DFT results

formula, method, remark, activation energy for migration of the W–vacancy pair on Mo sites along [001] [eV], activation energy for migration of the W–vacancy pair on Mo sites along [15̄0] [eV], energy barrier for W interstitial or interstitialcy migration along [001] [eV]
grain-boundary diffusion of W in the bcc Mo Σ13 (510)[001] symmetric tilt boundary, r2SCAN, this method missed its lab check, 1.43, 3.17, 1.50